DFT results

We ran r2SCAN+rVV10 on one adsorbed O atom on an Pt(111) substrate (remark: the program warned about an electronic state) and found that its distance to the nearest Pt atom (at its lowest site) is 2.03 Å, its height above the clean surface's outermost atom (at its lowest site) is 1.13 Å, its Bader charge (at its lowest site) is -0.75 e, its magnitude of its Hirshfeld spin moment (at its lowest site) is 0.00 μB and its energy in the hcp hollow less that in the fcc hollow is 0.526 eV.